DFT results

DFT (r2SCAN) predicts that La$_{4}$Y$_{15}$Sc (P4/mmm, no. 123) has a La 5d projected DOS at the Fermi level (states/eV per La atom) of 0.66, a La 4f projected DOS at the Fermi level (states/eV per La atom) of 0.083, an Y 4d projected DOS at the Fermi level (states/eV per Y atom) of 0.63 and a Sc 3d projected DOS at the Fermi level (states/eV per Sc atom) of 0.88. DFT (r2SCAN) gives Sc$_{6}$NiSe$_{2}$ (P$\bar{6}$2m, no. 189) a worst-axis ρ$_{0λ}$ of 45.8 ×10⁻¹⁶ Ω m² and a transport spin polarization P$_{t}$ of 45 %.